Simulation summary

[PBEsol] Nb2W3 (Fmmm, no. 69), +3% equibiaxial strain in (001): largest W–ligand distance in the first coordination shell = 3.286 Å, ε_⊥ (normal to the (001) plane) = -2.918 %
[PBE] WVO4 (P2_1/c, no. 14), -1.6% equibiaxial strain in (010): largest W–ligand distance in the first coordination shell = 1.977 Å, ε_⊥ (normal to the (010) plane) = 1.812 %
[PBE] β-WP2, -1.2% equibiaxial strain in (001): largest W–ligand distance in the first coordination shell = 2.501 Å, ε_⊥ (normal to the (001) plane) = 0.859 %
[PBEsol] WGeSi (Cm, no. 8), uniaxial strain ε = +1.6% along [001]: largest W–ligand distance in the first coordination shell = 2.746 Å, mean strain normal to the load axis = -0.291 %
[PBEsol] WTiNb2O8 (Pm), +1% uniaxial strain along [001]: largest W–ligand distance in the first coordination shell = 2.047 Å, mean strain normal to the load axis = -0.416 %
[r²SCAN+D3(BJ)] WSTe (Pm, no. 6), uniaxial strain ε = -1% along [010]: largest W–ligand distance in the first coordination shell = 2.908 Å, mean strain normal to the load axis = 0.308 %
[PBEsol] VW (Cmmm, no. 65), -2% equibiaxial strain in (001): largest W–ligand distance in the first coordination shell = 2.646 Å, ε_⊥ (normal to the (001) plane) = 2.256 %
[PBEsol] WMo (Cmme, no. 67), +1.6% equibiaxial strain in (001): largest W–ligand distance in the first coordination shell = 2.765 Å, ε_⊥ (normal to the (001) plane) = -1.467 %
[r2SCAN] HfTa2W2C5 (Imm2, no. 44), uniaxial strain ε = -1.2% along [010]: largest W–ligand distance in the first coordination shell = 2.222 Å, mean strain normal to the load axis = 0.237 %
[PBE+D3(BJ)] WMoSe2Te2 (Imm2): largest W–ligand distance in the first coordination shell = 2.723 Å
[PBE] W2MoSi6 (C222, no. 21), +1% equibiaxial strain in (001): largest W–ligand distance in the first coordination shell = 2.712 Å, ε_⊥ (normal to the (001) plane) = -0.637 %
[PBEsol] W3Mo2 (Fmmm, no. 69), +1% equibiaxial strain in (001): largest W–ligand distance in the first coordination shell = 2.752 Å, ε_⊥ (normal to the (001) plane) = -0.840 %